{"formula": "TiZr2HfO8", "sg": "I-42m", "xc": "DFT-HSE06", "V/N [Å³ per atom]": 10.9}